Compound & Case & Theory & Result \\
\hline
gas-phase Pt(CH3)2(CO)2 + HI → PtH(CH3)2I(CO)2 oxidative addition transition state & on the singlet potential energy surface & ωB97X-D3(BJ) & interatomic distance R(I-H) of the cleaving bond 1.89 Å; Mayer bond order of the scissile iodine–hydrogen bond 0.56; forming Pt–I bond length 2.87 Å; Mayer bond index for the forming Pt-I bond 0.33; forming Pt–H bond length 1.70 Å; Mayer bond index for the forming Pt-H bond 0.40 \\
the reactant complex of the gas-phase oxidative addition Rh(Me-amd)(CO) + HI → RhH(Me-amd)I(CO) & singlet; Me-amd: N,N'-dimethylacetamidinate & ωB97X-D3(BJ) & length of the I–H bond that is cleaved in the reaction 1.62 Å; I-H Mayer bond order (bond broken by the reaction) 0.95; Rh–I distance (bond formed in the reaction) 2.59 Å; Rh-I Mayer bond order (bond formed by the reaction) 0.57; Rh–H distance (bond formed in the reaction) 3.30 Å; Rh-H Mayer bond order (bond formed by the reaction) 0.00 \\
an intermediate of the gas-phase oxidative addition Ru(acac)2(CO) + HI → RuH(acac)2I(CO) & singlet, with both the old and the new bonds; acac: acetylacetonate & ωB97X-D3(BJ) & length of the I–H bond that is cleaved in the reaction 1.80 Å; I-H Mayer bond order (bond broken by the reaction) 0.51; Ru–I distance (bond formed in the reaction) 2.73 Å; Ru-I Mayer bond order (bond formed by the reaction) 0.68; Ru–H distance (bond formed in the reaction) 1.69 Å; Ru-H Mayer bond order (bond formed by the reaction) 0.44 \\